compound & symmetry & case & theory & result \\
\hline
ZrScRh10 & C2/m & - & HSEsol & mean density of states in a window of roughly ±0.4 eV centred on E$_F$ 0.747 states/eV per atom; energy relative to the composition-weighted average of ZrRh$_5$ and ScRh$_5$ in their Cmmm forms 1.635 meV/atom \\
CuPt & Pmma, #51 & - & rev-vdW-DF2 & mean density of states in a window of roughly ±0.4 eV centred on E$_F$ 1.026 states/eV per atom \\
Fe8SbAs2P & Imm2 & - & SCAN+rVV10 & mean density of states in a window of roughly ±0.4 eV centred on E$_F$ 0.584 states/eV per atom; spin polarization near E$_F$ -32.60 %; max. atomic spin moment m$_s$ 2.949 μ_B \\
Zr$_4$Fe$_4$AlGa & C2/m, #12 & - & OFR2 & mean density of states in a window of roughly ±0.4 eV centred on E$_F$ 0.836 states/eV per atom \\
Zr$_5$S$_2$Se$_6$Te$_2$ & P3m1, #156 & - & LDA & mean density of states in a window of roughly ±0.4 eV centred on E$_F$ 0.278 states/eV per atom \\
Sc4Nb4Sn3Ge & I4mm & - & HSE12s+SOC & mean density of states in a window of roughly ±0.4 eV centred on E$_F$ 0.671 states/eV per atom \\
MnGaSn & I4mm, #107 & +1.5% equibiaxial strain in (001), other strain components zero & r2SCAN & mean density of states in a window of roughly ±0.4 eV centred on E$_F$ 0.521 states/eV per atom; max. Γ phonon freq. (computed cell) 167.6 1/cm; max. atomic spin moment m$_s$ 4.012 μ_B \\
Mg4Au4Al3Ga & P-43m & - & r2SCAN & mean density of states in a window of roughly ±0.4 eV centred on E$_F$ 0.371 states/eV per atom \\